Calculated properties

La3Pt2NiSn3 (P-62m), (10-10) surface, 6.6 Å film by HSEsol => D(E) averaged from about 0.2 eV below to about 0.2 eV above EF 0.630 states/eV per atom
CoCu₂Al (C2/m) by r²SCAN+rVV10 => D(E) averaged from about 0.2 eV below to about 0.2 eV above EF 0.421 states/eV per atom, average vF 4.820 10⁵ m/s, spin polarization around the Fermi energy -16.28 %, largest atomic spin magnetic moment 1.166 μ_B
FePt₃Cu₂ (Cmmm), (010) surface plane, 11.7 Å thick film by r2SCAN meta-GGA => D(E) averaged from about 0.2 eV below to about 0.2 eV above EF 0.448 states/eV per atom, spin polarization around the Fermi energy -15.13 %, largest atomic spin magnetic moment 3.590 μ_B
SrMgAg (P4/nmm), (100) surface plane, 4.5 Å thick film by GGA-PBEsol => D(E) averaged from about 0.2 eV below to about 0.2 eV above EF 0.590 states/eV per atom
MgHf₃Pt₂ (Pmc2₁), (110) surface plane, 7.8 Å thick film by r2SCAN meta-GGA => D(E) averaged from about 0.2 eV below to about 0.2 eV above EF 0.762 states/eV per atom
Ta₆Cr₅Mn (Immm), (001) surface plane, 13.0 Å thick film by rMS-RPBEl => D(E) averaged from about 0.2 eV below to about 0.2 eV above EF 1.071 states/eV per atom
HfPtSe₃Te (C2/m), isolated sheet, 2L by r²SCAN+D3(BJ) => D(E) averaged from about 0.2 eV below to about 0.2 eV above EF 0.185 states/eV per atom
Zn7Al (I4/mmm) by HSE06 hybrid DFT => D(E) averaged from about 0.2 eV below to about 0.2 eV above EF 0.255 states/eV per atom
TiCrAs (P-62m), (10-10) surface plane, 11.4 Å thick film by GGA-PBEsol => D(E) averaged from about 0.2 eV below to about 0.2 eV above EF 0.736 states/eV per atom, spin polarization around the Fermi energy -23.97 %, largest atomic spin magnetic moment 2.164 μ_B
RuCuAl₄, (100) surface slab, thickness ~12 Å, Ga replacing the outermost Al atoms by HSE06 hybrid DFT => D(E) averaged from about 0.2 eV below to about 0.2 eV above EF 0.323 states/eV per atom
TaMo (P4/nmm), (100) surface plane, 8.0 Å thick film by HSE06 hybrid DFT => D(E) averaged from about 0.2 eV below to about 0.2 eV above EF 0.624 states/eV per atom
Zr₂TaRh (P4/mmm), (110) surface plane, 7.0 Å thick film by DFT-LDA => D(E) averaged from about 0.2 eV below to about 0.2 eV above EF 1.440 states/eV per atom
CaZrIr2Al (I-4m2) by GGA-PBEsol => D(E) averaged from about 0.2 eV below to about 0.2 eV above EF 0.502 states/eV per atom, Voigt–Reuss–Hill shear modulus 34.30 GPa, Young's modulus (Voigt–Reuss–Hill average) 94.46 GPa, C11 149.2 GPa, C12 107.6 GPa, C13 109.4 GPa
Ti₂In₂N (R-3m), (11-20) surface plane, 6.2 Å thick film by r2SCAN meta-GGA => D(E) averaged from about 0.2 eV below to about 0.2 eV above EF 0.563 states/eV per atom
ordered Mg₂.₅Zn₀.₅Cu₂ (P4/mmm) by r2SCAN meta-GGA => D(E) averaged from about 0.2 eV below to about 0.2 eV above EF 0.298 states/eV per atom
WPd₁₂ (Im-3), (001) surface plane, 11.0 Å thick film by vdW-DF3-opt2 => D(E) averaged from about 0.2 eV below to about 0.2 eV above EF 1.125 states/eV per atom
BaSn2Ge2 (I4/mmm) by DFT-LDA => D(E) averaged from about 0.2 eV below to about 0.2 eV above EF 0.396 states/eV per atom
Pt₂PdSe₆ (P-31m) by DFT-LDA => D(E) averaged from about 0.2 eV below to about 0.2 eV above EF 0.289 states/eV per atom
SrAuAg (Pnma), (110) surface plane, 6.0 Å thick film by r2SCAN meta-GGA => D(E) averaged from about 0.2 eV below to about 0.2 eV above EF 0.280 states/eV per atom
TiNb₂Ru₆Al₃ (Immm), (001) surface plane, 6.5 Å thick film by HSE12s (remark: doubtful) => D(E) averaged from about 0.2 eV below to about 0.2 eV above EF 0.428 states/eV per atom
Y₃ScAg₂ (P4/mmm), (110) surface plane, 7.5 Å thick film by HSE06 hybrid DFT => D(E) averaged from about 0.2 eV below to about 0.2 eV above EF 0.942 states/eV per atom
Y₂NiSi₂ (C2/m), (010) surface plane, 8.3 Å thick film by GGA-PBEsol => D(E) averaged from about 0.2 eV below to about 0.2 eV above EF 0.869 states/eV per atom
Hf₄ZrC₂N₃ (I4mm), (110) surface plane, 9.1 Å thick film by HSE06 hybrid DFT => D(E) averaged from about 0.2 eV below to about 0.2 eV above EF 0.163 states/eV per atom
Rh₄NiZn, (100) surface slab, thickness ≈ 13 Å, indices referred to the ordered cell, Fe substituted for the outermost Ni by GGA-PBEsol => D(E) averaged from about 0.2 eV below to about 0.2 eV above EF 1.462 states/eV per atom, spin polarization around the Fermi energy 2.93 %, largest atomic spin magnetic moment 2.989 μ_B
BaLa8Ir4 (C2/m), (110) surface, 8.2 Å film by GGA-PBEsol => D(E) averaged from about 0.2 eV below to about 0.2 eV above EF 0.912 states/eV per atom
Pd₂AgSn (Fm-3m) by rev-vdW-DF2 => D(E) averaged from about 0.2 eV below to about 0.2 eV above EF 0.399 states/eV per atom, average vF 9.010 10⁵ m/s
LaRuCoB2 (I-4m2), (100) surface, 11.3 Å film by r²SCAN+rVV10 => D(E) averaged from about 0.2 eV below to about 0.2 eV above EF 0.497 states/eV per atom
Y₃CoTe (P2₁/m), (110) surface plane, 3.5 Å thick film by DFT-LDA => D(E) averaged from about 0.2 eV below to about 0.2 eV above EF 1.045 states/eV per atom
BaSr₂In₃ (P4/mmm) by DFT-LDA => D(E) averaged from about 0.2 eV below to about 0.2 eV above EF 0.688 states/eV per atom
AlP₃ (R-3m) by HSE12 => D(E) averaged from about 0.2 eV below to about 0.2 eV above EF 0.016 states/eV per atom
NbAu4 (I4/m), (110) surface, 9.0 Å film by vdW-DF-C09 => D(E) averaged from about 0.2 eV below to about 0.2 eV above EF 0.648 states/eV per atom
Sr₂PtAl (R3m), (11-20) surface plane, 8.7 Å thick film by optB88-vdW (remark: doubtful) => D(E) averaged from about 0.2 eV below to about 0.2 eV above EF 0.737 states/eV per atom